rhombohedral Hf2CrMn3 [#166], uniaxial [1-100] strain of +1.5%, laterally clamped
functional: MACE-MPA-0 (machine-learned potential)
lowest optical phonon frequency at Γ (imaginary shown as negative): 125.7 cm^-1